Simulation summary

orthorhombic CrZr2O4(AsO4)2 [Pbcn]; DFT-r2SCAN; formation enthalpy -2.3 eV atom⁻¹
tetragonal TiPt5Si [P4/mmm]; DFT-r2SCAN; formation enthalpy -0.7 eV atom⁻¹